Calculated properties

compound & system & functional & remark & reaction energy ΔE$_r$ with non-interacting reactants and non-interacting products [eV] \\
\hline
dangling bond on a Ge atom bound to three Si atoms in the vicinity of the unstrained Si$_{0.75}$Ge$_{0.25}$(001)–SiO$_2$ interface & 0.5 Å into the Si0.75Ge0.25 from interface 2, total charge 0, reaction: Ge• + HF → Ge-F + H & HISS & one path at one site in one model; not checked against measurements & 1.11 \\